First-principles data

r2SCAN+rVV10 predicts that monoclinic Br6GeMgRb2 in P2_1, No. 4 has an indirect-exciton binding energy Eb with phonon screening included of 0.1634 eV, a binding energy of the lowest excitonic state corrected for screening by lattice polarisation of 0.1634 eV, a radius of the lowest excitonic state with phonon screening of 5.6 Å, a relative reduction in binding energy of the lowest exciton (direct or indirect) due to ionic screening of 51 % and a phonon energy ħω below which 90% of the lattice screening arises of 33 meV.
r2SCAN+rVV10 predicts that orthorhombic I2Pb in Pnnm, No. 58 has an indirect-exciton binding energy Eb with phonon screening included of 0.0312 eV, a binding energy of the lowest excitonic state corrected for screening by lattice polarisation of 0.0312 eV, a radius of the lowest excitonic state with phonon screening of 15.5 Å, a phonon energy ħω below which 90% of the lattice screening arises of 16 meV and a fraction of the lowest exciton's binding energy lost to lattice screening of 64 %.